* NaYF<sub>4</sub> [R-3m, #166]: PBEsol shear modulus (Hill average) 32.76 GPa, Young's modulus (Hill average) 82.00 GPa, elastic constant C11 131.8 GPa, elastic constant C12 45.80 GPa, elastic constant C13 26.18 GPa
* PdNi<sub>3</sub>Si<sub>4</sub> [Pm, #6], +1.5% biaxial strain in the (100) plane: PBE lattice constant a 5.250 Å, lattice constant b 3.422 Å, lattice constant c 5.875 Å, density 6.212 g/cm³, mean distance to the nearest neighbour 2.333 Å, shortest distance from Si to its first shell of neighbours 2.266 Å
* Ba<sub>2</sub>ZrSnO<sub>6</sub> [P4/mmm, #123]: PBE mean electron mass 0.38 electron masses
* Fe5Co4Ni [P4/mmm]: MACE-MPA-0 (machine-learned potential) lowest optical phonon at the zone centre (negative if imaginary) 89.85 cm⁻¹